| compound | symmetry | system | functional | remark | result |
|---|---|---|---|---|---|
| hydrolytic cleavage of the germanium–sulfur bond of the GeS2 model compound GeH2(OH)-SGeH3 by H2O in an aqueous medium | - | associative route in pure H₂O, 3 explicit waters in addition to the reactants | r2SCAN-D4/SMD//B3LYP-D4 | this method missed its lab check; rough, as its top isn't a saddle | Δ‡G at 25 °C (greatest increase from the reactants or any preceding local minimum) 77.3 kJ/mol; log10 of the per-bond transition state theory rate in s⁻¹ at 25 °C in pure H2O -0.8 |
| CH2CH(O)CCH(a) → CHCCH(CH)O(a) + H(a) on the Ir(100) facet | - | - | rev-vdW-DF2 | - | d_TS(C-H), breaking bond 1.52 angstrom; rigid-slab imaginary frequency at the first-order saddle point, given as a positive number 789 cm-1; net Bader charge of the adsorbate at the transition state -0.90 e; zero-point energy correction to the forward activation energy -0.16 eV |
| Si3H8 adsorbed on Si-terminated MnP-type RhSi(011) (axes b < a < c) precovered with 7.6 Cl per nm² | - | 1.58 nm² cell | optB88-vdW//rev-vdW-DF2 | the same calculation in rev-vdW-DF2 missed its lab check on clean surfaces; an adsorbed state may be short-lived | ΔE_ads (negative for stable adsorption) -0.51 eV |
| amorphous Ga-Zn oxide (Ga:Zn = 1:1) | - | Zn atom (bonded to 3 O and 2 H; to 4 O without the defect; 1.76 Å from the defect) at an O vacancy holding two H (charge 0; as two H on metals; the missing O was bonded to 2 Ga and 1 Zn; nearest metals Ga at 1.8 Å, Zn at 2.0 Å, Zn at 3.0 Å, Zn at 3.1 Å and Ga at 3.2 Å) | r2SCAN | not checked against measurements; a learned potential made the glass; includes a lasting rearrangement of the glass; with the core hole its sign may differ | Zn 1s BE shift (initial state only) vs. mean Zn BE of the defect-free film 0.70 eV; initial-state zinc 1s core-electron binding energy minus that of the same atom without the defect 0.52 eV |
| Cu | Fm-3m | randomly placed Ti atoms on Cu sites, 12.0 per 100 lattice sites | PBEsol | - | minimum Ti–Ti nearest-neighbor distance 2.49 angstrom; minimum Ti–Cu nearest-neighbor distance 2.51 angstrom; minimum Cu–Cu nearest-neighbor distance 2.45 angstrom |
| gas-phase reaction TaBr2I3 + HI → TaBrI4 + HBr | - | - | ωB97M-V//ωB97X-D3(BJ) | this method missed its lab check on activation energies | enthalpic barrier at 298 K from infinitely separated reactants along the singlet reaction path 34.0 kJ/mol |
| α-cristobalite SiO2(101) with a single-silanol density of 4.9 nm⁻² | - | reaction Ga-O-H* + ZrCl4 → Ga-O-ZrCl3* + HCl (next cycle's ligand exchange; following O-H* + GaMe3 → O-GaMe2* + CH4 and then O-GaMe2* + H2O → O-GaMe(OH)* + CH4 and then O-GaMe(OH)* + H2O → O-Ga(OH)2* + CH4; the grafted Ga is bonded to one O and one OH of the surface), calculated in a cell of 1.63 square nanometers | rev-vdW-DF2//r2SCAN+rVV10 | r2SCAN+rVV10 missed its lab check on barriers; the starting surface has a lower form | activation energy from the adsorbed state 0.91 eV; barrier height measured from the separated reactants -0.60 eV; reverse activation energy relative to the adsorbed products 0.02 eV; overall barrier for reaction and desorption, taken as the largest uphill energy difference from any earlier to any later state 1.17 eV |
| N-substituted o-Hf0.5Zr0.5O2 (Pca2₁, polar) with N on 3.12% of anion sites and compensating vacancies on 1.56% of O sites | - | (111) film, biaxial strain ε = -2%, one Hf16Zr16O61N2 quasirandom cell, lowest-lying unconstrained +P to −P path found, 32 f.u. | r2SCAN+rVV10 | - | cell volume per cation at the saddle point 33.13 Å^3; computed band gap (at the transition state) 3.78 eV |
| N vacancy with 2 H atoms added near the interface between Si3N4 and Si(001) | - | a-Si3N4 side of interface 1, d = 0.3 Å | HISS | one site in one model; the defect moves or rebonds away from this site; not checked against measurements | energy required to remove 2 H as free atoms, with the charge staying at -1 6.91 eV; binding energy w.r.t. 2 gas-phase H atoms (positive when bound), Fermi level at the conduction band edge of Si 6.91 eV |
| cubic Ga3AlP4 | P-43m | interstitial molybdenum (Mo_i), alloy with an ordered atomic arrangement | HSE06 | a lower state may be missing; this method missed its lab check on levels | 300 K emission peak width (FWHM) for capture of a CBM electron by the +1 charge state 0.23 eV |
| C | Fd-3m | Al on C's site next to O on C's site, charge 0, spin 1/2, about Cs symmetry, nucleus: O with 2 C at 1.45 Å and 1 Al at 1.71 Å, part of the defect, 2.09 Å from the atom with the most spin | r2SCAN on HSE06 geometries | - | electric quadrupole interaction constant eQV_zz/h of O-17 -11.0 MHz; spin-up minus spin-down electron count in the atom's Voronoi cell 0.088 electrons |
| trigonal Ni2Al3 | P-3m1 | brittle cleavage parallel to the (10-10) crystallographic plane, D5₁₃ lattice, split between planes spaced 1.16 Å, with an Al surface layer on one side and a mixed Ni,Al surface layer on the opposite side | RPBE on rescaled r2SCAN geometries | not checked against measurements | relaxed work of separation W_sep in the 1×1 surface cell (both surfaces combined) 3.27 J m⁻²; sum of the unrelaxed surface energies of the two cleavage faces (γ_1 + γ_2) 3.48 J m⁻²; ideal cleavage strength (rigid separation, estimated at the opening where the r2SCAN stress peaks) 21.8 GPa |
| cubic NiAl | Pm-3m | random substitution of aluminum by boron, 12% of Al sites, equivalent to 6.1 per 100 total lattice sites | PBEsol | many defects may have changed form on relaxing | typical nearest-neighbour B–B separation 3.38 angstrom; typical interatomic distance from boron to the closest aluminum atom 2.60 angstrom; typical interatomic distance from boron to the closest nickel atom 2.06 angstrom; typical nearest-neighbour Al–Al separation 2.74 angstrom; typical interatomic distance from aluminum to the closest nickel atom 2.42 angstrom; typical nearest-neighbour Ni–Ni separation 2.60 angstrom |
| F-covered monoclinic ZrO2(-111), 18.0 F atoms/nm² | - | reaction ZrBr3* + F* → Zr vacancy + ZrFBr3(g) at a top Zr atom (originally bonded to 6 F; already out on the surface, 6.4 Å from its lattice site), reconstructed surface, 1.33 nm² cell | HSE06-D3(BJ)//r2SCAN+rVV10 | not checked against measurements; the surface has many rebuilt forms, and lower ones may exist; the surface is metastable, as it has a lower form | energy change on desorption of the etch product 2.61 eV |
| gaseous W(tBu)F5 | - | name: (tert-butyl)pentafluorotungsten | binary-encounter-Bethe (BEB) theory on G0W0 levels//ωB97X-D3(BJ) | not checked against measurements | Maxwell-averaged electron ionisation rate coefficient ⟨σv⟩ at T_e = 2 eV 1.7e-16 m³/s; Maxwell-averaged electron ionisation rate coefficient ⟨σv⟩ at T_e = 3 eV 1.9e-15 m³/s; Maxwell-averaged electron ionisation rate coefficient ⟨σv⟩ at T_e = 5 eV 1.7e-14 m³/s; Maxwell-averaged electron ionisation rate coefficient ⟨σv⟩ at T_e = 10 eV 1.1e-13 m³/s |
| hydroxylated (0001)-oriented α-Al2O3 slab with 5.1 singly coordinated and 5.1 bridging OH groups per nm² | - | surface O atom (bonded to Al, and to Si of the adsorbate; level with the adsorbate-free surface's top heavy atom) beside the adsorbed product of the step O-H* + SiH3(NiPr2) → O-SiH3* + HNiPr2, coverage 0.73 × 10¹⁴ cm⁻² | r2SCAN+rVV10 | the product may have lower forms | O–Al bond length 1.70 angstrom; length of the O-Si bond to the adsorbed species 1.62 angstrom |